Computed values

revTPSS run on HgSc3NaSb3As (space group No. 160) (remark: doubtful: it includes the strain energy of another functional's geometry) finished: mixing enthalpy with respect to P-43m NaSc3HgSb4 and P-43m NaSc3HgAs4 = -1.880 meV atom⁻¹